Calculated properties

r2SCAN+U predicts that potassium neptunium chloride (KNp₂Cl₈) (space group P1̄, no. 2) has a spin polarisation of the current of 100 %.
r2SCAN+rVV10 gives C₁₄H₁₆Cl₂N₄O₄ (space group C2/c, no. 15) a shortest H–N bond length of 1.03 angstrom, a shortest C–H bond length of 1.08 angstrom, a shortest C–O bond length of 1.21 angstrom, a shortest C–N bond length of 1.33 angstrom and a shortest H–Cl bond length of 1.98 angstrom.
r2SCAN meta-GGA gives tricopper silicide (space group Pmm2, no. 25) a real permittivity ε′ at 633 nm of -17 and an imaginary part of the dielectric function at 633 nm of 18.
r2SCAN meta-GGA gives barium niobium oxide (Ba₃Nb₂O₇) (space group I4/mmm, no. 139) a compression modulus of 142 GPa.
r2SCAN meta-GGA predicts that barium iridium germanide (BaIrGe) (space group P2₁3, no. 198) has an unscreened intraband plasma energy of 2.87 eV, a lowest plasmon energy ħω_pl of 11.62 eV, an opaque-surface solar absorptance α_sol of 54 %, a daylight transmission at 10 nm thickness of 27 % and a mean imaginary part of the interband dielectric function from 800 to 2500 nm of 15.
r2SCAN meta-GGA predicts that Na2PdPtO4 (space group P2/m) has a formation energy from the elements of -1.13 eV atom⁻¹.
r2SCAN meta-GGA gives plutonium zirconium arsenide (PuZrAs₂) (space group R3̄m, no. 166) a mean atomic volume of 22.6 Å³ per atom.
r2SCAN+U gives Ag₂Ni₂TeO₆ (space group C2/m, no. 12) a hole band mass in a direction inclined at 9° to [001] of 0.79 m_e, a hole effective mass along b of 3.7 m_e and a mh* (9° from a*) of 16 m_e.